Simulation summary

| compound | space group | case | functional | remark | result |
|---|---|---|---|---|---|
| YHBrI | P63mc, #186 | Se substitutional on Br, on 1 of 8 sublattice sites | r2SCAN+D3(BJ) | doubtful: the moment doesn't fit the electron count, so bands are partly filled on this k-mesh | net spin moment of the cell 0.892 μB; largest spin moment on one atom 0.387 μB |
| Y2Pd12BiSb | I4/mmm, #139 | - | AM05 | doubtful: it includes the strain energy of another functional's geometry | energy of mixing from YPd6Sb and YPd6Bi in the P4/mmm structure 0.320 meV/atom |
| FeNi4Al | C2/m, #12 | (100) face, 7.6 Å slab | PBEsol | - | mean distance to the nearest neighbour 2.414 Å; distance between the film's outermost nuclei 6.181 Å; shortest distance between two atoms 2.383 Å |
| beta-beryllia | - | Pt substitutional on Be, on 1 of 32 sublattice sites | HSE06 | doubtful | largest spin moment on one atom 1.120 μB |